Computed values

| formula | symmetry | system | theory | remark | result |
|---|---|---|---|---|---|
| antimonselite (Sb2Se3) | - | As_{Se}, 4c site, 5-fold coordinated by antimony, average site–Sb distance 3.00 Å | r2SCAN+rVV10 with HSE06 band edges | a further charge may be stable; this method missed its lab check | maximum stable charge state, q_max 5 e; lowest stable charge state q -1 e |
| luzonite-type Ga0.75Al0.25As | - | Te_{As}, atomically ordered alloy | r2SCAN with HSE06 band edges | this method missed its lab check | maximum stable charge state, q_max 1 e; lowest stable charge state q 0.00 e |
| ordered AlSb0.125As0.875 | F-43m, #216 | Ge_{Al}, ordered alloy, 16e Wyckoff site, mixed As3Sb1 coordination shell, average bond length 2.49 Å | DD-RSH-CAM | a further charge may be stable; this method missed its lab check | maximum stable charge state, q_max 1 e; lowest stable charge state q 0.00 e |
| InAlP2 | P-4m2 | interstitial W | r2SCAN with HSE06 band edges | a lower state may be missing; a charge may not be stable | maximum stable charge state, q_max 4 e |
| zinc blende ZnS | F-43m, #216 | P_{i} | r2SCAN with HSE06 band edges | a lower state may be missing; a further charge may be stable | maximum stable charge state, q_max 3 e; lowest stable charge state q -1 e |
| B-Nb2O5 | C2/c, #15 | K_{i} | DD-RSH-CAM | a lower state may be missing; a further charge may be stable; this method missed its lab check | maximum stable charge state, q_max 1 e; lowest stable charge state q 0.00 e |
| ordered GeSe0.75S0.25 | P-1, #2 | B_{S}, atomically ordered alloy | DFT-HSE06 | a charge may not be stable; a further charge may be stable | maximum stable charge state, q_max 3 e |
| BiSbTe3 | P2/m, #10 | H_{i}, atomically ordered alloy | DD-RSH-CAM | a charge may not be stable; a lower state may be missing; a further charge may be stable; this method missed its lab check | maximum stable charge state, q_max 1 e; lowest stable charge state q -1 e |
| ordered Ga0.25Al0.75P | P-43m, #215 | Ru_{i}, atomically ordered alloy | r2SCAN with HSE06 band edges | a lower state may be missing; a further charge may be stable | maximum stable charge state, q_max 2 e |
| ferroelectric LiTaO3 | R3c | vanadium (V, which isn't a vacancy) on Ta's site | r2SCAN with HSE06 band edges | the carriers may be the host's own; a charge may not be stable; this method missed its lab check | maximum stable charge state, q_max 4 e |
| orthorhombic PbZrO3 | - | Cu_{i} | DFT-HSE06 | a lower state may be missing; the carriers may be the host's own; a further charge may be stable; this method missed its lab check | maximum stable charge state, q_max 3 e; lowest stable charge state q -1 e |
| ordered Mg0.5Zn0.5O | Pmc21, #26 | P_{O}, ordered alloy, Wyckoff position 2a, neighbors: 2 Mg + 2 Zn, mean distance 1.98 Å | DD-RSH-CAM | this method missed its lab check | maximum stable charge state, q_max 7 e; lowest stable charge state q -1 e |